Computed values

| compound | case | functional | remark | ⁶⁹Ga quadrupole coupling constant [MHz] |
|---|---|---|---|---|
| wurtzite gallium mononitride | defect pair of a Mn dopant on a Ga site and a Si dopant on a Ga site (Mn_Ga–Si_Ga), charge +1, spin 2, about Cs symmetry, nucleus: Ga with 4 N at 1.94 to 1.95 Å, 3.2 Å from the atom with the most spin, mean of 2 alike | r2SCAN on HSE06 geometries | the sign means little, as η is near 1 | 4.05 |